Formula & Space group & Theory & Remark & Result \\
\hline
Sr$_{8}$PdGa$_{2}$ & C2/m & r2SCAN meta-GGA & - & bulk resistivity times mean free path along the axis where the product is largest 54.5 ×10⁻¹⁶ Ω m²; degree of spin polarization of the current -7 % \\
Y$_{3}$Sc$_{4}$S$_{8}$ & C2/m & r2SCAN meta-GGA & - & single-crystal elastic constant C44 42.2 GPa; single-crystal elastic constant C55 40.8 GPa; single-crystal elastic constant C66 39.7 GPa; single-crystal elastic constant C15 -0.3 GPa; single-crystal elastic constant C25 0.1 GPa; single-crystal elastic constant C35 0.8 GPa \\
Rb2(O2)Br & C2/m & r2SCAN+rVV10 & - & G 6.8 GPa; Young's modulus of elasticity 18.4 GPa; Poisson's ratio (μ) 0.34; crystal density 3.37 g/cm3; bulk modulus B 19.1 GPa; elastic anisotropy index Aᵁ 2.2 \\
WPt4 & I4/m & r2SCAN meta-GGA & metallic, and in good metals electrons carry most of the heat & K/G 2.60; speed of longitudinal sound waves 4.62 km s⁻¹; shear sound velocity 2.33 km s⁻¹; mean sound velocity v$_{m}$ 2.61 km s⁻¹; Debye temp. 314 K; minimal lattice thermal conductivity (k$_{min}$) 0.84 W/(m K) \\
Sr$_{2}$MgRh$_{4}$P$_{3}$ & P$\bar{4}$m2 & r2SCAN meta-GGA & - & average volume of strontium atoms by Bader partitioning 16.4 Å³; average volume of magnesium atoms by Bader partitioning 5.8 Å³; average volume of rhodium atoms by Bader partitioning 20.0 Å³; average volume of phosphorus atoms by Bader partitioning 18.1 Å³ \\
Na$_{2}$TbPuTe$_{4}$ & P2/m & r2SCAN+rVV10 shifted to the HSE06 gap & - & long-wavelength index of refraction 2.58; optical dielectric constant 6.68; real refractive index (589 nm) 2.82; Δn (long-wavelength limit) 0.221; optical birefringence at 589 nm 0.355; threshold energy for direct absorption of 1 per micrometer 1.82 eV \\
Ca$_{2}$ZnFeO$_{6}$ & R$\bar{3}$ & r2SCAN+U & - & E$_{form}$ -2.0 eV atom⁻¹ \\
Tl2NiNp3O12 & C2/m & r2SCAN meta-GGA & - & magnetization M 0.2 μB/atom \\
KYGeSe$_{4}$ & P2$_{1}$ & HSE06 hybrid DFT & - & calculated band gap E$_{g}$ 2.6 eV \\
Ca$_{2}$MgZn$_{4}$Si$_{3}$ & P$\bar{4}$m2 & r2SCAN meta-GGA & - & bulk modulus 70 GPa \\
K$_{3}$Sc$_{3}$HfSe$_{8}$ & R$\bar{3}$m & r2SCAN+rVV10 & - & distance to the convex hull 1 meV/atom; cohesive energy 4.75 eV atom⁻¹; crystal density 4.36 g/cm3; formation enthalpy with spin-orbit coupling -1.830 eV atom⁻¹ \\
CsMg$_{4}$Mn$_{6}$O$_{15}$ & Im$\bar{3}$m & r2SCAN+U & - & electronic density of states at the Fermi level N(E$_{F}$) 0.045 per eV per atom \\